θ-CuAl2 (112)[1-10] symmetric tilt grain boundary containing interstitial B, area per solute atom of 0.83 nm²
functional: DFT-PBEsol
remark: not checked against measurements
ΔE_seg for the preferred segregation site, vs an interstitial site in bulk CuAl2 (<0 = bound): -0.04 eV

amorphous In-Zn-O with In:Zn = 1:3, O atom (bonded to 1 In and 4 Zn; to 1 In and 3 Zn without the defect; 3.82 Å from the defect) at interstitial H (charge -1; as a hydroxyl; nearest metals Zn at 2.3 Å, Zn at 2.4 Å, Zn at 2.5 Å, Zn at 2.7 Å and Zn at 2.9 Å)
functional: DFT-r2SCAN
remark: such values missed their lab check; a learned potential made the glass; it may ionize in a larger cell; metals trap two of the electrons, and in HSE06 such forms are almost never as stable as charge +1; includes a lasting rearrangement of the glass
¹⁷O quadrupole coupling C_Q (eQV_zz/h): -3.09 MHz
asymmetry parameter of the nuclear quadrupole interaction: 0.84